Formula & Case & Functional & Remark & Result \\
\hline
a-InGaZnO (In:Ga:Zn = 1:1:2) & O atom (bonded to 2 In and 1 Zn; to 2 In and 2 Zn without the defect; 3.03 Å from the defect) at interstitial H (charge -1; as a hydroxyl; nearest metals In at 2.5 Å, In at 2.6 Å, In at 2.8 Å, Zn at 2.8 Å and Ga at 3.0 Å) & HSE06 on r2SCAN geometries & such values missed their lab check; a learned potential made the glass; metals trap two of the electrons, and in HSE06 such forms are almost never as stable as charge +1; includes a lasting rearrangement of the glass; the sign means little, as η is near 1 & ¹⁷O quadrupole coupling C_Q (eQV_zz/h) -2.17 MHz \\
chlorine-modified β-Si3N4(10-10), obtained from the clean surface by replacing 2.3 N/nm² with 3 Cl apiece & reaction N(surface) + 3 HCl(g) → 3 Cl(surface) + NH3(g), cell area 1.32 nm² & r2SCAN+rVV10 & not checked against measurements; a rebuilt layer, which a real surface needn't reach & mean energy change of the reaction on going from zero to this coverage -5.01 eV; average ΔE of reaction over the coverage range from 1.5 per nm² to the present coverage -3.43 eV \\
adsorbate-free Co(0001) & band of the wag of CH2 bonded to C and S (mixed with the rock of CH3 bonded to C; one mode per cell) at the reacting site after the step EtSH → SEt* + H* (EtSH dissociates at a bond to H), simulation cell of 0.8 nm² & rev-vdW-DF2 & such values missed their lab check in r2SCAN+rVV10; the product may have lower forms & harm. freq. 1199 cm^-1 \\
added Zn atom in a-ZrO2 & mean over the most stable site of each cell & PBEsol on r2SCAN geometries & not checked against measurements; a learned potential made the glass; charge or spin leaves the guest in some cells; a charge between them is left out, as it didn't stay on the guest & (2+/0) thermodynamic transition level above the valence band edge 2.97 eV \\
amorphous InGaZnO4 of low density (5.24 g/cm³) & O atom (bonded to 2 In, 1 Ga and 1 Zn at 1.82 to 2.53 Å), defect-free, quenched sample 8 & HSE06 on r2SCAN geometries & such values missed their lab check; a learned potential made the glass & ¹⁷O quadrupole coupling C_Q (eQV_zz/h) -2.07 MHz \\
gaseous Mo(CO)2(NH3)⁺ & quartet, cation of: amminedicarbonylmolybdenum & PBE0-D3(BJ)//ωB97X-D3(BJ) & a ground state's spin is unsure & ΔE_elec (doublet − quartet) 0.08 eV \\
HfCp(NMe2)3 adsorbed on Si(111), with one CH3 on each top Si atom & coverage 0.87 per nm², intact & r2SCAN+rVV10 & - & d_min(H_ads···H_surf), nonbonded 2.22 angstrom; largest change in Hf-C bond length on adsorption -0.070 angstrom; largest change in Hf-N bond length on adsorption 0.028 angstrom; largest change in C-N bond length on adsorption -0.011 angstrom \\
interstitial H in amorphous In-Ga-Zn oxide (In:Ga:Zn = 3:2:1) & charge +1, as a hydroxyl whose O is bonded to Ga at 1.85 Å, Zn at 2.18 Å, with the next O 2.4 Å from H & r²SCAN & a learned potential made the glass; this method's wavenumbers just missed their lab check & harmonic wavenumber of the O–H stretching mode 3658 cm^-1; bond length d(O-H) 0.972 angstrom; Bader charge on H 0.61 e \\
Hf0.5Zr0.5O2 in the tetragonal P42/nmc structure with Sr replacing 3.12% of the cations, charge-balanced by vacancies on 1.56% of the O sites & epitaxially strained to the (111) plane of the polar phase at -3% biaxial strain, in its own lowest-energy orientation, single Zr16Hf15SrO63 SQS & r2SCAN+rVV10 & the tetragonal cell is distorted, and is tetragonal only on average & effective number of nearest neighbors of O 3.2; average first-shell bond length of O 2.127 angstrom \\
gas-phase ion-pair formation e⁻ + SbH2(NHMe) → SbH2⁻ + NHMe⁺ (rearranged) + e⁻ & - & r2SCAN-D4//ωB97X-D3(BJ) & not checked against measurements & thermodynamic threshold (T = 0 K) 7.00 eV \\
gaseous Hf(OSiH2OSiH2OCH3)(MeCp)2(CH3) & - & ωB97X-D3(BJ) & - & molecular dipole moment 2.58 D \\
4H-SiC (P63mc) with P on 1.56% of the C sites (7.6×10²⁰ cm⁻³) & periodic array of neutral dopants, site beside 4 Si (hexagonal), at the undoped r2SCAN lattice, site symmetry 3m, no spin-orbit coupling & LAK on r2SCAN geometries & not checked against measurements; another form is close in energy, and other methods may prefer it & Fermi level referenced to the CBM in the charged, jellium-compensated undoped cell with as many conduction electrons 0.285 eV \\
bare Cu(111) & C atom (in C2H5Zn; bonded to 3 H and C) of reacted ZnEt2 (split into C2H5Zn (on Cu) and C2H5 (on Cu)), coverage 0.67 per nm² & PBEsol ΔSCF on r2SCAN+rVV10 geometries & its lab check passed, but had no case like this; other products may be lower & C 1s core-electron binding energy (CEBE) from EF on a scale anchored to one measured line 284.31 eV \\
Pt(111) with adsorbed cyclo-C(CH2)CHCHCHCH & - & detailed balance with unit sticking on rev-vdW-DF2 & this method missed its lab check on binding energies & base-10 logarithm of the desorption rate constant in s⁻¹ at 200 °C -16.3; base-10 logarithm of the desorption rate constant in s⁻¹ at 300 °C -10.2; base-10 logarithm of the desorption rate constant in s⁻¹ at 400 °C -5.9 \\
gaseous BMe2(NMe2) & name: (dimethylamino)dimethylborane & ωB97M-V//ωB97X-D3(BJ) & - & ionization energy without geometry relaxation 8.98 eV \\
gas-phase reaction Hf(MeCp)2Me(OMe) + NH3 → Hf(MeCp)2(NH2)(OMe) + CH4 & - & transition-state theory on ωB97M-V//PBE0-D3(BJ) & not checked against measurements; the barrier from the reactants' complex may be much higher & log10 of the reaction frequency per molecule (s⁻¹) in 100 Pa of co-reactant at 200 °C -9.7; log10 of the reaction frequency per molecule (s⁻¹) in 100 Pa of co-reactant at 300 °C -7.6; log10 of the reaction frequency per molecule (s⁻¹) in 100 Pa of co-reactant at 400 °C -6.2 \\
bare MgO(100) & surface O atom (bonded to 5 Mg, and to O of the adsorbate; 0.1 Å below the adsorbate-free surface's top heavy atom) beside adsorbed atomic O, coverage 0.71 per nm² & r2SCAN ΔSCF on r2SCAN+rVV10 geometries & - & O 1s initial-state shift vs. the substrate line 2.20 eV \\
SiMe3(OMe) adsorbed on amorphous HfO2 with 6.7 OH per nm² & undissociated, 0.84 molecules/nm² & r2SCAN+rVV10 & one small patch, and a learned potential made the glass & E_def(surface) 0.22 eV; energy cost of distorting the adsorbate from its free geometry to its adsorbed geometry 0.13 eV; interaction energy of the deformed adsorbate and surface -1.63 eV; ΔEc,nl on adsorption (nonlocal dispersion term) -0.60 eV \\
abstraction BBr3(g) + SiH3(g) → BBr2(g) + SiH3Br(g) & - & PW6B95-D3(BJ)//ωB97X-D3(BJ) & the same calculation in ωB97M-V missed its lab check on activation energies; the saddle lies below the separated products & enthalpy of the doublet transition state relative to the separated reactants at 298 K 16.5 kJ mol⁻¹ \\
fluorinated m-ZrO2(-111), F areal density 18.0 × 10¹⁴ cm⁻² & reaction ZrBr* + F* + SiBr4(g) → ZrBr2* + SiFBr3(g) at a top Zr atom (originally bonded to already come out onto the surface, 6.4 Å from its site, and has 6 F), reconstructed surface, 1.33 nm² cell & rev-vdW-DF2//r2SCAN+rVV10 & not checked against measurements; a state may be metastable; the surface has many rebuilt forms, and lower ones may exist; the surface is metastable, as it has a lower form & reaction energy ΔE for taking up the ligand -0.21 eV \\
aqueous conversion of [Co(C4H4O4)(H2O)5] (octahedral, quartet, ligand bound by 1 carboxyl O) to [Co(C4H4O4)(H2O)4] (octahedral, quartet, ligand bound by 2 carboxyl O) & balanced by liquid water; ligand, in any protonation state: succinate & LC-ωPBE-D3(BJ)/SMD//B3LYP-D4 with no outer waters & not checked against measurements & ΔG° at 25 °C 6.8 kJ mol⁻¹ \\
P21/c monoclinic phase of ZrO2 with Y dopants on 12.5% of cation sites and W co-dopants on 6.25% & cell and ions relaxed to zero stress, single Zr26Y4W2O64 SQS cell & HSE06 & not checked against measurements & min(apc, bpc, cpc) 5.176 angstrom; median of the three pseudocubic lattice parameters 5.211 angstrom; longest pseudocubic lattice parameter 5.352 angstrom \\
wurtzite Al0.67Sc0.33N with Y on 12.5% of the cation sites & stress-free, one quasi-random Al26Sc16Y6N48 cell & r²SCAN & not checked against measurements & a-axis lattice parameter 3.369 angstrom; cell length c 5.027 angstrom \\
gas-phase dissociation GeCl2(NMe3)⁻ (in loosely held pieces) → GeCl(NMe3) + Cl⁻ & - & ωB97M-V//ωB97X-D3(BJ) & not checked against measurements & dissociation energy (T = 0 K) 1.11 eV \\